Calculations on gaseous SiBr2 (name: dibromosilylene) with r2SCAN-D4//ωB97X-D3(BJ) yield an IP_ad of 8.99 eV. With r2SCAN-D4//ωB97X-D3(BJ), we obtain for gaseous B(iPr)Cl2 (name: dichloro(isopropyl)borane) an IP_ad of 9.50 eV.